DFT results

formula	case	theory	remark	C_Q(¹⁷O) [MHz]	η (EFG)
gallium zinc oxide (amorphous, 1 Ga per 2 Zn)	O atom (bonded to 4 Zn; 3.43 Å from the defect) at interstitial H (charge +1; as a hydroxyl; nearest metals Ga at 2.5 Å, Zn at 2.6 Å, Zn at 2.7 Å, Ga at 2.8 Å and Zn at 3.0 Å)	r²SCAN	such values missed their lab check; a learned potential made the glass; includes a lasting rearrangement of the glass	-1.15	0.53